DFT results

r2SCAN molecular dynamics gives one impact of a neutral 15 eV Ar atom on initially clean buckled-dimer Si(100)-p(2×2) with 10.2 Cl atoms added per nm² (0° incidence, aimed 0.1 Å from the midpoint of the widest opening between the uppermost atoms, line of flight 0.29 Å from a Cl atom lying 1.1 Å beneath the top and 0.60 Å from a Si atom lying 3.0 Å beneath the top, T_slab = 0 K, depths below the topmost host atom (negative above)) (remark: one trajectory, not a mean) an E_kin,slab(t = 449.6 fs) of 3.87 eV and an E_kin,slab(t = 491.6 fs) of 3.30 eV.